Calculated properties

Q: What does rev-vdW-DF2 give for CH3 adsorbed on Si-terminated CoSi2(111) precovered with 2.7 Me-amd per nm² (1.49 nm² cell, Me-amd: N,N'-dimethylacetamidinate) (remark: the layer has a lower arrangement that the search missed)?
A: The shortest adsorbate-to-substrate C–Si bond distance is 1.92 Å and the C–H bond length in the adsorbate is 1.10 Å.